Computed values

HfZrN2 (P63/mmc, hexagonal)
functional: r2SCAN
E_form: -1.99 eV/atom

Sr3NdO4 (Pm-3m, cubic)
functional: r2SCAN
E_form: -2.92 eV/atom

Cu2Pt2O3 (I41/amd, tetragonal)
functional: r2SCAN+U
E_form: -0.50 eV/atom

PbNb2O6 (R3m, rhombohedral)
functional: r2SCAN
E_form: -2.55 eV/atom

Cu4ZrSe4 (R3m)
functional: HSE06
E_form: -0.68 eV/atom

Ga3S4 (Fd-3m, cubic)
functional: r2SCAN
E_form: -0.61 eV/atom

ZrTe2Br5 (C2/m, monoclinic)
functional: r2SCAN+rVV10
E_form: -1.05 eV/atom

NaMoO2 (P-1, triclinic)
functional: HSE06
E_form: -1.77 eV/atom

CsTlCu2O2 (Pmn21, orthorhombic)
functional: r2SCAN+U
E_form: -0.86 eV/atom

LaY3O6 (Ia-3, cubic)
functional: r2SCAN
E_form: -3.80 eV/atom

Tm11S14 (P-1, triclinic)
functional: r2SCAN
E_form: -2.37 eV/atom

Na4Pd2O (Pmma, orthorhombic)
functional: r2SCAN
E_form: -0.49 eV/atom

Y5Ga3 (I4/mcm, tetragonal)
functional: r2SCAN
E_form: -0.60 eV/atom

Li2Zr7S9 (P-3m1, trigonal)
functional: r2SCAN
E_form: -1.79 eV/atom

monoclinic GaAlO3
functional: HSE06
E_form: -2.56 eV/atom

Mn2CoB (Pnma, orthorhombic)
functional: r2SCAN
E_form: -0.16 eV/atom